Simulation summary

rev-vdW-DF2 gives a parallel-aligned WS2 bilayer undergoing in-plane interlayer translation from AbA BcB to AbA CaC registry (under a vertical pressure of 1 GPa, sites lettered from the bottom, anions in capitals) (remark: not checked against measurements) an in-plane lattice parameter a constrained to the monolayer value of 3.170 Å, a change in the electrostatic potential step (top vacuum minus bottom vacuum) of 153.8 mV, a reversible 2D polarisation P_⊥ (half the absolute change in perpendicular dipole moment per unit area) of 0.681 pC/m, a 2D elastic stiffness c11 (single layer) of 150.3 N/m and a 2D elastic stiffness c12 (single layer) of 31.2 N/m.
rev-vdW-DF2 gives a bilayer of WSSe (Se-W-S from the bottom) on MoSe2 sliding from AbA BcB to AbA CaC stacking (sites lettered from the bottom, anions in capitals, strained to a common lattice) (remark: not checked against measurements) a lattice constant of 3.261 Å, a change in the electrostatic potential step (top vacuum minus bottom vacuum) of 93.3 mV and a reversible 2D polarisation P_⊥ (half the absolute change in perpendicular dipole moment per unit area) of 0.413 pC/m.
DFT-LDA gives a 3-layer stack of MoSi2N4 in AbBcBbA BcCaCcB AbBcBbA stacking (sites lettered from the bottom, anions in capitals) (remark: not checked against measurements) an in-plane lattice parameter a constrained to the monolayer value of 2.878 Å, a potential step (top vacuum minus bottom vacuum) of 0.0 mV and an out-of-plane 2D polarisation (positive upwards) of 0.000 pC/m.
optB86b-vdW predicts that a 6-layer stack of H-MoTe2 in AbA BcB CaC AbA BcB CaC stacking (sites lettered from the bottom, anions in capitals) (remark: not checked against measurements) has an in-plane lattice parameter a constrained to the monolayer value of 3.518 Å, an E_b per interface of 24.96 meV/Å^2, a potential step (top vacuum minus bottom vacuum) of -284.3 mV and an out-of-plane 2D polarisation (positive upwards) of -2.517 pC/m.
rev-vdW-DF2 predicts that a 4-layer stack of InSe in AbbA CaaC AccA CaaC stacking (sites lettered from the bottom, anions in capitals) (remark: not checked against measurements) has an in-plane lattice parameter a constrained to the monolayer value of 4.035 Å, an E_b per interface of 15.62 meV/Å^2, a potential step (top vacuum minus bottom vacuum) of 4.6 mV and an out-of-plane 2D polarisation (positive upwards) of 0.041 pC/m.
DFT-LDA predicts that a parallel-aligned MoS2 bilayer undergoing in-plane interlayer translation from AbA BcB to AbA CaC registry (under a vertical pressure of 2 GPa, sites lettered from the bottom, anions in capitals) (remark: not checked against measurements) has an in-plane lattice parameter a constrained to the monolayer value of 3.120 Å, a change in the electrostatic potential step (top vacuum minus bottom vacuum) of 231.2 mV, a reversible 2D polarisation P_⊥ (half the absolute change in perpendicular dipole moment per unit area) of 1.024 pC/m, a potential energy barrier for sliding one layer over the other of 33.86 meV per unit cell, a barrier height per unit area along the sliding path of 4.015 meV/Å^2 and a theoretical shear strength for interlayer slip of 1130 MPa.
r²SCAN+rVV10 predicts that a 3-layer stack of α-In2Se3 (fourfold side down) in AbBcA BaAcB AbBcA stacking (sites lettered from the bottom, anions in capitals) has an in-plane lattice parameter a constrained to the monolayer value of 4.028 Å.
r²SCAN+rVV10 predicts that a bilayer of PtSSe (S-Pt-Se from the bottom) on H-MoTe2 sliding from AbA BaC to AbA CbA stacking (sites lettered from the bottom, anions in capitals, strained to a common lattice) (remark: not checked against measurements) has a lattice constant of 3.571 Å, a biaxial strain of the H-MoTe2 layer of 0.99 %, a biaxial strain of the PtSSe (S-Pt-Se from the bottom) layer of -0.98 %, a magnitude of the electrostatic potential step across a lone PtSSe layer on this lattice of 0.736 V, a change in the electrostatic potential step (top vacuum minus bottom vacuum) of -87.0 mV and a reversible 2D polarisation P_⊥ (half the absolute change in perpendicular dipole moment per unit area) of 0.385 pC/m.
rev-vdW-DF2 gives a parallel bilayer of CdI2-type CaCl2 on InSe sliding from AbbA BcA to AbbA CaB stacking (sites lettered from the bottom, anions in capitals, strained to a common lattice) (remark: not checked against measurements) a lattice constant of 4.048 Å, a change in the electrostatic potential step (top vacuum minus bottom vacuum) of -70.0 mV and a reversible 2D polarisation P_⊥ (half the absolute change in perpendicular dipole moment per unit area) of 0.310 pC/m.
r²SCAN+rVV10 gives a parallel bilayer of GaS sliding from AbbA BccB to AbbA CaaC stacking (sites lettered from the bottom, anions in capitals) an in-plane lattice parameter a constrained to the monolayer value of 3.576 Å.
optB86b-vdW predicts that a bilayer of H-MoSTe (S-Mo-Te from the bottom) on WSe2 sliding from AbA BaB to AbA CbC stacking (sites lettered from the bottom, anions in capitals, strained to a common lattice) (remark: not checked against measurements) has a lattice constant of 3.317 Å, a change in the electrostatic potential step (top vacuum minus bottom vacuum) of -49.6 mV and a reversible 2D polarisation P_⊥ (half the absolute change in perpendicular dipole moment per unit area) of 0.220 pC/m.
r²SCAN+rVV10 predicts that a 5-layer stack of WSe2 in AbA CaC AbA CaC AbA stacking (sites lettered from the bottom, anions in capitals) has an in-plane lattice parameter a constrained to the monolayer value of 3.303 Å, a potential step (top vacuum minus bottom vacuum) of 0.0 mV and an out-of-plane 2D polarisation (positive upwards) of 0.000 pC/m.
optB86b-vdW predicts that 4L MoSe2 (AbA BaB AbA BaB) (sites lettered from the bottom, anions in capitals) (remark: not checked against measurements) has an in-plane lattice parameter a constrained to the monolayer value of 3.291 Å, an E_b per interface of 25.35 meV/Å^2, a potential step (top vacuum minus bottom vacuum) of 0.0 mV and an out-of-plane 2D polarisation (positive upwards) of 0.000 pC/m.
r2SCAN meta-GGA predicts that 1L CuInP2S6 (CuInP2S6 structure type) (at +1% biaxial strain, relaxed from a polar start, dipole pointing up) (remark: not checked against measurements) has a lattice constant of 6.175 Å, a thickness t between the top and bottom planes of atoms of 3.35 Å, an out-of-plane 2D polarisation (positive upwards) of 4.500 pC/m, an electrostatic potential difference (top vacuum minus bottom vacuum) of 0.508 V and a mean in-plane 2D stress (positive if tensile) of 0.89 N/m.
rev-vdW-DF2 predicts that a MoSe2/WSe2/WSe2 trilayer with AbA CaC AcA stacking (bottom to top) (sites lettered from the bottom, anions in capitals, strained to a common lattice) (remark: not checked against measurements) has a lattice constant of 3.297 Å, an E_b per interface of 22.76 meV/Å^2, a potential step (top vacuum minus bottom vacuum) of 94.9 mV and an out-of-plane 2D polarisation (positive upwards) of 0.840 pC/m.
rev-vdW-DF2 predicts that a parallel bilayer of WS2 on MoS2 sliding from AbA BcB to AbA CaC stacking (sites lettered from the bottom, anions in capitals, strained to a common lattice) (remark: not checked against measurements) has a lattice constant of 3.167 Å, a change in the electrostatic potential step (top vacuum minus bottom vacuum) of 122.9 mV and a reversible 2D polarisation P_⊥ (half the absolute change in perpendicular dipole moment per unit area) of 0.544 pC/m.
rev-vdW-DF2 gives an antiparallel bilayer of HfS2 sliding from AbC AcB to AbC BaC stacking (at +4% biaxial strain, sites lettered from the bottom, anions in capitals) (remark: not checked against measurements) an in-plane lattice parameter a constrained to the monolayer value with the stated strain applied of 3.762 Å, a change in the electrostatic potential step (top vacuum minus bottom vacuum) of -5.4 mV, a reversible 2D polarisation P_⊥ (half the absolute change in perpendicular dipole moment per unit area) of 0.024 pC/m, a 2D elastic stiffness c11 (single layer) of 65.8 N/m and a 2D elastic stiffness c12 (single layer) of 6.3 N/m.
DFT-LDA predicts that a stack of α-In2Se3-type In2S3 (fourfold side down), α-In2Se3-type In2S3 (fourfold side up) and α-In2Se3-type In2S3 (fourfold side up) (bottom to top) in AbBcA BaCcB CbAaC stacking (sites lettered from the bottom, anions in capitals) (remark: not checked against measurements) has an in-plane lattice parameter a constrained to the monolayer value of 3.824 Å.
DFT-LDA gives single-layer Ga2S3 with an α-In2Se3-type structure (at +4% biaxial strain, relaxed from a polar start, fourfold metal below and sixfold above) (remark: not checked against measurements) a lattice constant of 3.697 Å, a thickness t between the top and bottom planes of atoms of 5.73 Å, a height of the middle anion above the metals' mean of 0.354 Å, an out-of-plane 2D polarisation (positive upwards) of -12.48 pC/m, an electrostatic potential difference (top vacuum minus bottom vacuum) of -1.410 V and a mean in-plane 2D stress (positive if tensile) of 5.22 N/m.
r²SCAN+rVV10 predicts that a 5-layer stack of BN in Ab Bc Cb Bc Ca stacking (sites lettered from the bottom, anions in capitals) has an in-plane lattice parameter a constrained to the monolayer value of 2.498 Å.
rev-vdW-DF2 gives a bilayer of GaSe-type In2SSe (Se-In-In-S from the bottom) on InSe sliding from AbbA BaaB to AbbA CbbC stacking (sites lettered from the bottom, anions in capitals, strained to a common lattice) (remark: not checked against measurements) a lattice constant of 3.995 Å, a change in the electrostatic potential step (top vacuum minus bottom vacuum) of -0.5 mV and a reversible 2D polarisation P_⊥ (half the absolute change in perpendicular dipole moment per unit area) of 0.002 pC/m.
r²SCAN+rVV10 predicts that an antiparallel bilayer of PtS2 sliding from AbC AcB to AbC BaC stacking (under a vertical pressure of 1 GPa, sites lettered from the bottom, anions in capitals) (remark: not checked against measurements) has an in-plane lattice parameter a constrained to the monolayer value of 3.527 Å, a change in the electrostatic potential step (top vacuum minus bottom vacuum) of -235.4 mV, a reversible 2D polarisation P_⊥ (half the absolute change in perpendicular dipole moment per unit area) of 1.042 pC/m, a potential energy barrier for sliding one layer over the other of 31.32 meV per unit cell, a barrier height per unit area along the sliding path of 2.906 meV/Å^2 and a theoretical shear strength for interlayer slip of 720 MPa.
rev-vdW-DF2 gives a parallel bilayer of HfSe2 sliding from AbC AbC to AbC BcA stacking (sites lettered from the bottom, anions in capitals) (remark: not checked against measurements) an in-plane lattice parameter a constrained to the monolayer value of 3.734 Å.
DFT-LDA gives an untwisted (0°) bilayer of PtSe2 atop SnS2 under in-plane interlayer translation from AbC AbC to AbC BcA (sites lettered from the bottom, anions in capitals, strained to a common lattice) (remark: not checked against measurements) a lattice constant of 3.649 Å, a change in the electrostatic potential step (top vacuum minus bottom vacuum) of 90.6 mV, a reversible 2D polarisation P_⊥ (half the absolute change in perpendicular dipole moment per unit area) of 0.401 pC/m, a sliding barrier (out of AbC AbC stacking) of 32.89 meV per unit cell, a sliding barrier per area (out of AbC AbC stacking) of 2.852 meV/Å² and a sliding barrier (out of AbC BcA stacking) of 28.56 meV per unit cell.